First-principles data

[PBE0-D3(BJ)] gas-phase reaction Pd(EtCp)2 → Pd(EtCp) + EtCp (remark: not checked against measurements; a ground state's spin is unsure): BDE at 298 K = 244.3 kJ/mol, reaction entropy ΔSr (298 K, 1 bar) = 200 J/(mol K)
[hybrid DFT (HSE06)] wurtzite GaN in P6_3mc, #186, Ge–vacancy complex (GeGa–VGa), spin-1/2 center with charge -1, near-Cs symmetry: total net spin on gallium atoms = -0.02 electrons, total net spin on germanium atoms = 0.00 electrons, total net spin on nitrogen atoms = 1.02 electrons
[hybrid DFT (HSE06)] Al substituting for In, with H added, near the a-HfO2/a-In3GaZn2O8 interface, d_int = 3.3 Å (in a-In3GaZn2O8, from interface #1) (remark: one site in one model; includes a wider rearrangement of the stack; its depth differs with its charge; not checked against measurements): Eb(H) at EF = EV of a-In3GaZn2O8 (vs. free H atom, Eb > 0 means bound) = 4.57 eV
[B2GP-PLYP-D3(BJ)//ωB97X-D3(BJ)] gas-phase DEA channel Rh(CO)(NH3) + e⁻ → Rh(NH3)⁻ + CO (remark: not checked against measurements; spin-contaminated): thermochemical reaction threshold ΔE(0 K) = 2.85 eV
[rev-vdW-DF2] atomic iodine overlayer on the nickel (111) surface, slab cell with a surface area of 0.85 nm² (remark: not checked against measurements): E_f per adsorbate at 1.2 nm⁻² (average, referenced to I2(g)) = -2.07 eV, E_f per adsorbate at 2.4 nm⁻² (average, referenced to I2(g)) = -2.07 eV, E_f per adsorbate at 3.5 nm⁻² (average, referenced to I2(g)) = -2.06 eV, E_f per adsorbate at 4.7 nm⁻² (average, referenced to I2(g)) = -2.06 eV, E_f per adsorbate at 5.9 nm⁻² (average, referenced to I2(g)) = -1.84 eV, E_f per adsorbate at 7.1 nm⁻² (average, referenced to I2(g)) = -1.62 eV
[rev-vdW-DF2 on r2SCAN+rVV10 geometries] organosilicate glass (SiCOH) with CH2 as a quarter of its bridges (modelled as Si32C16O48H32), one Ne atom, at one cell's lowest site, centred 2.33 Å from the nearest atom of the undisturbed glass, closest contact Ne to H 2.45 Å (remark: not checked against measurements; the glass is a bond-switching model): incorporation energy relative to the isolated gas species (negative if bound) = -0.05 eV
[PBE0-D3(BJ)] the gas-phase reaction TaHCl4 → TaCl4 + H (remark: not checked against measurements): BDE at 298 K = 236.8 kJ/mol, reaction entropy ΔSr (298 K, 1 bar) = 116 J/(mol K)
[ωB97M-V//PBE0-D3(BJ)] gas-phase reaction HfI → Hf + I (remark: not checked against measurements; spin-orbit coupling is treated only roughly): BDE at 298 K = 292.2 kJ/mol, Gibbs free energy of reaction at 298 K and 1 bar = 265 kJ/mol, Gibbs free energy of reaction at 500 K and 1 bar = 246 kJ/mol, Gibbs free energy of reaction at 700 K and 1 bar = 227 kJ/mol